Simulation summary

corundum (Al2O3), substitutional vanadium impurity at the aluminum site, charge -1, spin 3/2, about C3 symmetry, nucleus: Al with 6 O at 1.86 to 1.99 Å, 3.51 Å from the atom with the most spin, mean of 3 alike
functional: PBEsol on HSE06 geometries
e²qQ/h of ²⁷Al: -5.06 MHz
spin density integrated over the atom's Voronoi cell: 0.004 electrons

a-In–Ga–Zn–O with cation ratio In:Ga:Zn = 1:1:2, O atom (bonded to 1 In, 1 Ga and 1 Zn; 3.13 Å from the defect) at interstitial H (charge -1; as H on metal; nearest metals Zn at 1.7 Å, In at 2.0 Å, In at 2.8 Å, Zn at 3.1 Å and Ga at 3.4 Å)
functional: r²SCAN
remark: such values missed their lab check; a learned potential made the glass; usually not the lowest form at this charge
¹⁷O C_Q: 5.27 MHz
EFG asymmetry parameter η: 0.76

bare diamond(100), with symmetric dimers (2×1), surface C atom (bonded to 3 C, and to C of the adsorbate; 0.2 Å above the adsorbate-free surface's top heavy atom; one of 2 alike) beside reacted AlMe2Cl (split into CH2AlCl (on C), CH3 (on C) and H (on C)), coverage 0.99 per nm²
functional: PBEsol ΔSCF on r2SCAN+rVV10 geometries
remark: its lab check passed, but had no case like this; other products may be lower
C 1s core ionization energy (relative to the vacuum level of the surface with no adsorbate, calibrated using one experimental peak): 290.73 eV
carbon 1s core-electron binding energy shift (ΔCEBE) from the same level in the substrate: -0.33 eV

wet-chemical oxidation of the Si-H bond in a SiH(SiH3)2-H cluster representing silicon by aqueous HO2⁻, 2 extra explicit H2O, [etchant] = 1 M, multistep oxidation pathway
functional: ωB97M-V/C-PCM//B3LYP-D4
remark: this method missed its lab check; probably too high, as this functional overestimates saddles with a long O-O bond
free energy of the second transition state (H–O bond forming, Si–H and O–O bonds breaking, hydrogen transfer) with respect to the isolated reactants at 25 °C: 77.4 kJ mol⁻¹

amorphous In-Ga-Zn oxide (In:Ga:Zn = 1:4:1), Ga atom (bonded to 4 O; 3.33 Å from the defect) at interstitial H (charge -1; as a hydroxyl; nearest metals Ga at 2.4 Å, Ga at 2.5 Å, In at 2.5 Å, Ga at 3.3 Å and Ga at 3.5 Å)
functional: r²SCAN
remark: such values missed their lab check; a learned potential made the glass; the structure isn't a minimum in HSE06; metals trap two of the electrons, and in HSE06 such forms are almost never as stable as charge +1; includes a lasting rearrangement of the glass
⁷¹Ga C_Q: 19.4 MHz
EFG asymmetry parameter η: 0.88

BH2 adsorbate on the Mo(110) slab with a pre-existing adlayer of 2.3 Cp rings/nm², A = 1.75 nm²
functional: RPBE//rev-vdW-DF2
remark: the same calculation in rev-vdW-DF2 missed its lab check on clean surfaces; the clean surface's cell may differ in width
ΔE_ads relative to the clean surface (positive = weaker adsorption): 0.17 eV

the reaction Mo(C6H6)2* → Mo(cyclo[CCHCHCHCHCH])(C6H6)* + H* on Si-terminated tetragonal MoSi2(112) precovered with 19.4 Mo per nm², 1.65 nm² cell
functional: harmonic transition-state theory on r2SCAN+rVV10//rev-vdW-DF2
remark: the same calculation in rev-vdW-DF2 missed its lab check on clean surfaces' barriers; the barrier may be far too high, as the path may not begin at the reactant's lowest pose; the surface itself rearranges; may be too fast, as any rise to the separated fragments isn't counted
log₁₀ of the surface reaction probability per collision from the gas phase at 300 °C: 0.0

a 6-atom Sb cluster on bare wurtzite ZnO(10-10), lowest form found, unreacted with the surface
functional: HSE06+D3(BJ)//r2SCAN+rVV10
remark: the same calculation in r2SCAN+rVV10 missed its lab check; a larger cell may hold a lower, longer shape; the flat form isn't level
energy gain per atom on clustering of isolated adatoms (positive if clustering is favorable): 1.10 eV
per-atom atomisation energy of the adsorbed cluster into gas-phase atoms, leaving the clean slab: 2.97 eV
fragmentation energy into adsorbed clusters of 4 and 2 atoms: 0.76 eV

the aqueous cleavage of the Sn-O bond of Sn(OH)2F-OSn(OH)3 (a cluster model of SnO2) by H2O2 (keeping its O-O bond), 3 further explicit waters, etchant at 1 mol/L, a path on which the metal first binds the new group
functional: r2SCAN-D4/SMD//B3LYP-D4
remark: this method missed its lab check; the change with temperature is unreliable; the metal has fewer neighbors than in many solids, so may react far more easily than its film; the metal may hold too few waters; ωB97M-V's barriers on metals are below measured ones; forms with a further bridge, which can be much lower, were left out
log₁₀(k_TST/s⁻¹) per bond (80 °C, [etchant] = 1 M): 5.5

thermal atomic layer deposition of W on W(110) from WBr5 and HCOOH, with WBr5 dosed first, doses: 10 Pa for 2 s then 100 Pa for 10 s, with 5 s purges
functional: a mean-field microkinetic model on r2SCAN+rVV10//rev-vdW-DF2 (worse than guessing on published processes)
remark: this model missed its lab check; saturation is unsure, as dense layers rebuild the surface; no growth of W, with solid WO2 favoured; that may be false, as this functional puts deposition too far uphill
net GPC (W, 200 °C): 0.00 atoms/nm²

alpha-quartz GeO2 (space group P3121), Y on Ge's site, charge +1, spin 1, about C1 symmetry, nucleus: Ge with 4 O at 1.73 to 1.78 Å, 1.78 Å from the atom with the most spin
functional: PBEsol on HSE06 geometries
remark: a lower, rearranged state exists; the ground state is unsure
⁷³Ge NQCC (eQV_zz/h): -9.71 MHz
spin density integrated over the atom's Voronoi cell: -0.007 electrons

layered hexagonal (held flat) GaN with Gd on 33.3% of the cation sites, clamped to the wurtzite phase's (0001) plane at +3% biaxial strain, one quasi-random Ga32Gd16N48 cell
functional: r²SCAN
remark: not checked against measurements
cell length a: 3.515 Å
c: 5.050 Å

Al7BN8 (space group Cm), potassium interstitial, alloy with ordered site occupancies
functional: r²SCAN
remark: may be far off, from a poor partition
net atomic charge of K from Bader analysis, defect charge state +1: 0.68 e

Ni3Al (space group Pm-3m), antisite disorder, long-range order parameter 0.90, where 1 is ordered and 0 random, begun with parallel moments
functional: LDA on PBEsol geometries
remark: any ferromagnetism of this host is weak, and may not be real
site-averaged absolute magnetic moment: 0.11 μB
largest local magnetic moment magnitude: 0.61 μB

low-cristobalite SiO2 (101) facet terminated by single silanols at 4.9/nm², C atom (bonded to 3 H and O; one of 5 alike) of intact adsorbed Ta(OMe)5, 0.61 nm⁻² coverage
functional: r2SCAN ΔSCF on r2SCAN+rVV10 geometries
remark: not checked against measurements
core-level C 1s binding-energy shift (relative to C bonded to 3 H and O in gaseous Ta(OMe)5): -0.25 eV
initial-state part of the C 1s shift (relative to C bonded to 3 H and O in gaseous Ta(OMe)5): 0.39 eV
final-state (screening) part of the C 1s shift (relative to C bonded to 3 H and O in gaseous Ta(OMe)5): -0.64 eV

rutile TiO2 (space group P42/mnm), substitutional nickel impurity at the titanium site, charge +2, spin 1, about Cs symmetry, nucleus: Ni with 6 O at 1.85 to 1.87 Å, part of the defect, 1.86 Å from the atom with the most spin
functional: HSE06
remark: transition-metal guests' couplings missed their lab check; a lower, rearranged state exists; the ground state is unsure; much of the isotropic part may be the PAW potential's error; the orbital term is left out, and may be large
nickel-61 hyperfine coupling tensor eigenvalue closest to zero: 15.9 MHz
intermediate-magnitude principal value of the ⁶¹Ni hyperfine tensor: 18.4 MHz
largest-magnitude eigenvalue of the nickel-61 hyperfine coupling tensor: 19.6 MHz
core-polarization contribution to the ⁶¹Ni isotropic hyperfine coupling constant: -2.06 MHz

the reaction SiH2I2* → SiHI2* + H* on Si-terminated MnP-type RhSi(011) (axes b < a < c) precovered with 4.4 CH2CHCH2 per nm², 1.58 nm² cell
functional: r2SCAN+rVV10//rev-vdW-DF2
remark: the same calculation in rev-vdW-DF2 missed its lab check on clean surfaces' barriers; the layer rearranges into a higher form than its reference, and a lower one may exist; the barrier may be too low, as DFT didn't follow the whole path
reverse barrier referenced to the products adsorbed separately: 2.13 eV

F on O's site in amorphous In-Ga-Zn oxide (In:Ga:Zn = 2:1:3), at an O site originally bonded to Zn at 1.88 Å, Zn at 1.92 Å, In at 2.04 Å, Fermi level at the conduction band minimum, against ½F2 and ½O2
functional: HSE06
remark: a learned potential made the glass; not checked against measurements; one site in one model; includes a lasting rearrangement of the glass
formation energy at charge +1: -1.19 eV

amorphous Ta2O5, reaction Ta-O + HCl → Ta-Cl + H-O of one molecule with one Ta-O bond, at one 1.9 Å bond picked as typical, with the attacked Ta bonded to 6 O, and the leaving O to 2 Ta at an angle of 141° to the bond
functional: r2SCAN+rVV10
remark: this method missed its lab check on reaction energies; a learned potential made the glass; other bonds change too; the search is unsure in glasses with a metal; the molecule splits at another bond first; the attacked bond doesn't fully break
E(product) − E(empty glass) − E(free molecule): 0.99 eV

clean InN (10-10), reaction In(CH3)3(g) → In(CH3)2* + CH3* (dissociative adsorption; In(CH3)2 goes to the N atom and CH3 to the In atom) at two top atoms that face each other across a trough (bare In and bare N), surface supercell of 1.61 nm²
functional: r2SCAN+rVV10
remark: this method missed its lab check on barriers; no saddle was found; the barrier from the intact adsorbed state is unknown
activation energy from the start of the reaction path: 0.00 eV

(0001) face of beta-Si3N4 carrying 6.0 NH2 sites and 6.0 NH sites per nm², band of the torsion of CH3 bonded to N (mixed with the rock of CH3 bonded to N; the higher in wavenumber of 2 such; 2 modes per cell) at the reacting site after the step N-H* + HfCp(NMe2)3 → N-Hf(C5H5)(NMe2)2* + HNMe2, simulation cell of 1.5 nm²
functional: rev-vdW-DF2
remark: not checked against measurements; the product may have lower forms; less sure, as it couples to atoms that were held
IR band intensity per simulation cell (electric field along the surface normal): 10 km/mol

initially clean Si(100)-p(2×2) with buckled dimers after adsorption of 6.8 HBr molecules per nm², removal of one surface atom as SiBr3(g), cell area 1.18 nm²
functional: HSE06//r2SCAN+rVV10
remark: not checked against measurements; a rebuilt layer, which a real surface needn't reach; an upper bound
E_rem, lowest value among the sites found, any ligands sourced from the surface: 2.46 eV

aqueous Si-N bond-breaking etch reaction between two HF molecules and the Si(NH2)2(OH)-N(SiH3)2 cluster model of SiN_x, 3 extra explicit H2O, [preassociated etchant] = 1 M, associative mechanism
functional: PBE0-D3(BJ)/SMD//B3LYP-D4
remark: this method missed its lab check; probably overstates the barrier, as another protonated group would leave first; ωB97M-V's Si-N barriers are far below those from measured etch rates
Gibbs energy of activation at 25 °C taken as the largest increase from the reactants or any preceding minimum: 70.3 kJ mol⁻¹
decadic logarithm of the Eyring–Polanyi rate per bond in s⁻¹ at 25 °C with the pre-formed etchant complex at 1 mol dm⁻³: 0.5

bare Ru(0001) slab, C atom (bonded to 3 H and C; one of 4 alike) of intact adsorbed SiH2(NEt2)2, 0.63 nm⁻² coverage
functional: PBEsol ΔSCF on r2SCAN+rVV10 geometries
remark: not checked against measurements; at best metastable, as a reacted form is lower
core-level C 1s binding-energy shift (relative to C bonded to 3 H and C in gaseous SiH2(NEt2)2, after adding the adsorbate-free surface's work function): -0.98 eV